Computed values

1. LaNi2O4 (C2/c): r2SCAN+U effective mass of electrons 0.86 m₀
2. Ra2BiAt (R-3m, No. 166): r2SCAN+rVV10 effective mass of electrons 0.15 m₀
3. AcAuAsH (P3m1): DFT (r2SCAN) effective mass of electrons 0.37 m₀
4. C9H7Mo2N7O6 (P-1, No. 2): r2SCAN+rVV10 effective mass of electrons 3.50 m₀